Within RPBE, the (10-11) surface of LiMgNiZn3 (R3m) is found to have a ΔE_ads of undissociated H2 at the RPBE level of -0.06 eV.